## CoAlF6(10-10) (R-3, rhombohedral), 7.2-Å-thick slab
LDA results
maximum site-projected spin moment: 3.036 μ_B

## Ca2Ga2O5 (Ima2, orthorhombic), C substituting for O (4-fold site), substituted fraction x = 1/20
GGA-PBEsol results
remark: doubtful: two programs disagree under PBEsol
maximum site-projected spin moment: 1.027 μ_B